## Cu4F5O (space group Pmn21)
DFT-r2SCAN results
cell volume per atom: 11.6 Å³/atom